Calculated properties

tetragonal Cl1 P1 Zn2 (space group I-42d, #122)
functional: r²SCAN
ab-plane hole mass: 1.1 mₑ
hole effective mass along [001]: 1.0 mₑ

orthorhombic Ag1 F8 Na2 Ti1 (space group Cmmm, #65)
functional: r²SCAN
hole effective mass along [100]: 8.9 mₑ
hole effective mass along [001]: 24 mₑ